DFT results

| compound | system | theory | e²qQ/h (⁹¹Zr) [MHz] | ηQ | Voronoi spin population of the atom [electrons] | site-projected net spin of s character (PAW sphere) [electrons] | p-orbital spin population in the atom's PAW sphere [electrons] | atomic d spin population ρd (PAW sphere) [electrons] |
|---|---|---|---|---|---|---|---|---|
| zircon-type ZrSiO₄ | Al substitutional on Si next to the O vacancy (Al_{Si}–V_{O}), charge +2, spin 1/2, about C1 symmetry, nucleus: Zr with 8 O at 2.10 to 2.28 Å, 2.24 Å from the atom with the most spin | hybrid DFT (HSE06) | 10.2 | 0.73 | -0.012 | -0.002 | -0.001 | -0.009 |